Simulation summary

r2SCAN with HSE06 band edges gives a native silicon interstitial (Si_i) in α-SrSiO3 (remark: further charges may be stable) a transition level above valence band (+4/+2) of 2.62 eV, a transition level below conduction band (+4/+2) of 3.79 eV, a transition level above valence band (+2/+1) of 4.44 eV, a transition level below conduction band (+2/+1) of 1.98 eV, a transition level above valence band (+1/0) of 4.80 eV and a transition level below conduction band (+1/0) of 1.62 eV.
PBE0 predicts that zirconium-site hafnium complexed with zirconium-site yttrium (HfZr–YZr) in m-ZrO2 has a transition level above valence band (+1/0) of 0.68 eV and a transition level above valence band (0/-1) of 0.86 eV.